When a 2D slab of BN (boron nitride) is calculated with r2SCAN+D4, the electron affinity is 0.79 eV.
We ran DFT-PBE on the ordered CdS0.6Te0.4 (100) surface (space group #119) (8.8 Å slab) and found that its mean distance to the nearest neighbour is 2.610 Å, its distance between the film's outermost nuclei is 7.470 Å and its shortest distance between two atoms is 2.508 Å.
We ran PBE0@PBE on the (001) surface of rock-salt AgCl (space group Fm-3m) (22.2 Å film) and found that its computed band gap is 3.20 eV. Experimentally, bulk AgCl (Fm-3m) has a band gap of 3.25 eV (indirect).
When vanadium on the Sn site (site 1 of 2) in Cd1 Mg1 O6 Sn2 (space group #146) (1 out of 8) is calculated with DFT-PBEsol, the substitution energy is -1.49 eV.
When the Ge1 Mg1 Mn1 (001) surface (space group #129) (6.4 Å slab) is calculated with DFT-PBE, the magnetic moment is 0.75 μB/atom.
We ran DFT-PBE on the ordered Hf0.5Ti0.5Si (010) surface (space group #11) (7.4 Å slab) and found that its density of states within about 0.2 eV of the Fermi level is 0.598 states/eV per atom.
When the wurtzite cadmium sulfide (10-10) surface (7.2 Å slab) is calculated with PBE0@PBE, the computed smallest direct gap is 3.230 eV. Measurements on bulk CdS (P63mc) find a band gap of 2.41 eV.
We ran DFT-PBEsol on a neutral Bi-on-Sc antisite in a sheet of ScGeBiTe4 (28-atom cell) and found that its computed widest gap near the Fermi level is 0.943 eV and its computed gap between filled and empty levels is 0.943 eV.